Simulation summary

Formula, Case, Functional, Remark, "Adsorption Gibbs free energy ΔG_ads(T, p) at T = 200 °C and p = 10 Pa, harmonic approximation [eV]", "Adsorption Gibbs free energy ΔG_ads(T, p) at T = 300 °C and p = 10 Pa, harmonic approximation [eV]", "Adsorption Gibbs free energy ΔG_ads(T, p) at T = 400 °C and p = 10 Pa, harmonic approximation [eV]"
SiF2I2 adsorbed on Si-terminated NbSi2(10-12), -, rev-vdW-DF2, this method missed its lab check on binding energies, 0.76, 1.02, 1.27
Mo(111) with adsorbed CH2CCH2, -, r²SCAN+rVV10//rev-vdW-DF2, the same calculation in rev-vdW-DF2 missed its lab check on binding energies, -1.64, -1.38, -1.11
AlH3(N(CH3)3) surface species on Ir(111), -, RPBE//rev-vdW-DF2, the same calculation in rev-vdW-DF2 missed its lab check on binding energies, -1.98, -1.71, -1.45
H2O(ads) on CoSi2(111) with Si termination, -, optB88-vdW//rev-vdW-DF2, the same calculation in rev-vdW-DF2 missed its lab check on binding energies, 0.75, 0.96, 1.17
TaI5(ads) on TaSi2(10-12) with Si termination, -, rev-vdW-DF2, "this method missed its lab check on binding energies; some starts fell apart, so it may be short-lived", -1.38, -1.09, -0.80
tmeda adsorbed on Al/Ni-terminated NiAl(110), tmeda: tetramethylethylenediamine, r²SCAN+rVV10//rev-vdW-DF2, the same calculation in rev-vdW-DF2 missed its lab check on binding energies, -0.06, 0.24, 0.53
CoH(PF3)4 adsorbed on Co(0001), -, r²SCAN+rVV10//rev-vdW-DF2, the same calculation in rev-vdW-DF2 missed its lab check on binding energies, 0.61, 0.88, 1.15
CO adsorbed on Si-terminated MnP-type RhSi(011) (axes b < a < c), -, optB88-vdW//rev-vdW-DF2, the same calculation in rev-vdW-DF2 missed its lab check on binding energies, -0.06, 0.18, 0.41